At the HSE06 with spin-orbit coupling, on the junction's k-mesh level, HgBaRbSb (P4/nmm) (donors: 5, acceptors: 5, bias: 0.3) shows a computed energy gap Eg of the crystal forming the junction (spin-orbit interaction included) of 1.09 eV.